First-principles data

According to HSE06 hybrid DFT, a v_Zr⁰ center in ZrTi₃CrC₅ [R3m, no. 160] (40-atom cell) has a DOS near EF (about ±0.4 eV) of 0.265 states/eV per atom.